DFT results

Within DFT-r2SCAN, LiGdPb6 in Fm-3m is found to have a saturation magnetisation μ_0M_s of 0.00 T and an abs((N_↑ − N_↓)/(N_↑ + N_↓)) at EF of 0.0 %.

Within DFT-HSE06, cubic Ra2NbMoO6 (radium niobium molybdenum oxide) in Fm-3m is found to have a saturation magnetisation μ_0M_s of 0.00 T.

Within DFT-r2SCAN, tetragonal LaFe2Si2 (lanthanum iron silicide) in I4/mmm is found to have a saturation magnetisation μ_0M_s of 0.00 T and an abs((N_↑ − N_↓)/(N_↑ + N_↓)) at EF of 0.0 %.

orthorhombic CsFePdF6 (cesium iron palladium fluoride) in Imma was studied in r2SCAN+U, where its saturation magnetisation μ_0M_s equals 0.23 T.

Within DFT-r2SCAN, Pb2TiTcO6 in C2/m is found to have a saturation magnetisation μ_0M_s of 0.00 T and an energy by which FM order is favored over the best competing order of -91 meV per magnetic atom.

triclinic Fe5Ti3O12 (iron titanium oxide) in P1 was studied in r2SCAN+U, where its saturation magnetisation μ_0M_s equals 0.67 T and its energy by which FM order is favored over the best competing order equals -57 meV per magnetic atom.

zeta-Mn2N in Pbcn was studied in DFT-r2SCAN, where its saturation magnetisation μ_0M_s equals 0.00 T and its abs((N_↑ − N_↓)/(N_↑ + N_↓)) at EF equals 0.0 %.

Na5Fe4O9 in P-3m1 was studied in r2SCAN+U (remark: the magnetic order is undecided), where its saturation magnetisation μ_0M_s equals 0.05 T and its abs((N_↑ − N_↓)/(N_↑ + N_↓)) at EF equals 13 %.

trigonal KCoFe3O7 (potassium cobalt iron oxide) in P3 was studied in r2SCAN+U, where its saturation magnetisation μ_0M_s equals 0.00 T and its energy by which FM order is favored over the best competing order equals -324 meV per magnetic atom.

Within r2SCAN+U, orthorhombic ferric oxide in Pmma is found to have a saturation magnetisation μ_0M_s of 0.00 T and an energy by which FM order is favored over the best competing order of -282 meV per magnetic atom. Experimentally, Fe2O3 (maghemite) has a saturation magnetisation of 0.54 T.

Rb2AgFeCl6 in I4/mmm was studied in r2SCAN+U+rVV10, where its saturation magnetisation μ_0M_s equals 0.00 T.

tetragonal intermetallic ScMnAl in P4122 was studied in DFT-r2SCAN, where its saturation magnetisation μ_0M_s equals 0.00 T and its abs((N_↑ − N_↓)/(N_↑ + N_↓)) at EF equals 0.0 %.